La2Mg4IrAu in Amm2 was studied in DFT-r2SCAN, where its resistivity times mean free path along worst axis equals 54.4 ×10⁻¹⁶ Ω m².

Within DFT-r2SCAN, Zr6PtSe2 in P-62m, No. 189 is found to have a resistivity times mean free path along worst axis of 78.0 ×10⁻¹⁶ Ω m².